Task: estimate the PBEsol result for P substituting for S (site 3 of 4) in WSnS4 (P-3m1) (1 in 24) (remark: doubtful).
Answer: total spin moment per cell 0.336 μB and largest atomic spin magnetic moment 0.136 μB

Q: What does r2SCAN give for Ga substituting for In in PdCu4In (F-43m) (1 in 4)?
A: The energy of substitution is 0.44 eV.

Q: What does PBEsol give for the (001) surface of ZrPbO3 (P21/c, no. 14) (11.3 Å film)?
A: The ionization potential is 5.69 eV.

Q: What does WC give for a neutral S vacancy (V_S) (next to 4 Pb and 2 Sn) in Sn2CdPb3S6 (P-1, no. 2) (36-atom cell, from the pure elements) (remark: doubtful: it includes the strain energy of another functional's geometry)?
A: The defect formation energy is 2.11 eV.

Task: estimate the HISS result for Cl substituting for O (site 2 of 6) in Ca4LaB3O10 (Cm) (1 in 20).
Answer: calculated max. energy gap near E_F 3.047 eV, calculated highest occupied to lowest unoccupied eigenvalue gap 3.003 eV, total spin moment per cell 1 μB and largest atomic spin magnetic moment 0.122 μB

Q: What does rev-vdW-DF2 give for a neutral In-on-Ga antisite (site 1 of 2) in In2GaSe2S (P3m1) (36-atom cell, from the pure elements) (remark: doubtful: it includes the strain energy of another functional's geometry)?
A: The defect formation energy is 0.11 eV.

Q: What does HSE06 give for ordered ScGa0.5Al0.5O3 (R-3, no. 148)?
A: The calculated energy gap is 6.60 eV.

Q: What does r2SCAN give for the (100) surface of ordered Hg0.5Zn0.5Se0.5Te0.5 (Pmn21, no. 31) (8.5 Å film)?
A: The ionization potential is 5.48 eV.